Crystal	Symmetry	System	Functional	Remark	Vertical emission energy if radiative (hole capture at charge +4) [eV]	Vertical photoionization energy (hole release from charge +5) [eV]
monoclinic HfO2	P21/c	As on O's site, on the O site with 3 Hf neighbours at a mean 2.08 Å, net spin 0 μB at charge +5 and 1 μB at charge +4, in a metastable form at charge +4	HSE06	it has rearranged away from the named sites; one charge is never the lowest (negative U); the host also self-traps holes; such energies were too low in their lab check	0.49	3.89